Simulation summary

Compound & Space group & Theory & Plasma frequency ω_p [eV] & rms electron group velocity at E_F [×10⁵ m/s] & Bulk resistivity × electron mean free path [×10⁻¹⁶ Ω m²] & Lowest Drude plasma frequency [eV] & Maximum plasma frequency [eV] & Resistivity × MFP along the best axis [×10⁻¹⁶ Ω m²] \\
\hline
AuY3 & Pnma & DFT-r2SCAN & 1.50 & 1.62 & 38.0 & 1.18 & 1.71 & 31.6 \\
Mg2Ga5 & I4/mmm & DFT-r2SCAN & 4.85 & 8.94 & 19.9 & 3.71 & 5.34 & 16.9 \\
Am8Sb3O8 & C2/m & DFT-r2SCAN & 2.15 & 2.12 & 44.6 & 0.60 & 3.62 & 21.0 \\
ordered Mg0.75Cd0.25 & P63/mmc & DFT-r2SCAN & 5.99 & 9.97 & 14.4 & 5.74 & 6.12 & 14.1 \\
As2IrSr & Cmcm & DFT-r2SCAN & 4.09 & 5.87 & 18.8 & 2.51 & 4.92 & 13.4 \\
Tb5Si3B & P63/mcm & DFT-r2SCAN & 2.07 & 2.22 & 27.6 & 1.60 & 2.77 & 15.0 \\
AlAu4Zn5 & C2/m & DFT-r2SCAN & 7.59 & 12.3 & 11.1 & 6.78 & 8.07 & 9.98 \\
Y2Ir2ZnAl & Ibam & DFT-r2SCAN & 3.83 & 4.44 & 16.1 & 2.70 & 4.42 & 12.4 \\
CoSc4Zn & C2/c & DFT-r2SCAN & 1.56 & 1.65 & 36.6 & 1.42 & 1.70 & 33.3 \\
B4Ca2Ir4Pt & Fmmm & DFT-r2SCAN & 2.21 & 5.55 & 59.6 & 1.59 & 2.66 & 45.5 \\
RhCu2Sn4 & R-3m & DFT-r2SCAN & 6.26 & 9.07 & 11.8 & 5.23 & 6.72 & 10.2 \\
Co3Fe4 & R3m & DFT-r2SCAN & 6.52 & 6.37 & 9.59 & 6.32 & 6.62 & 9.01 \\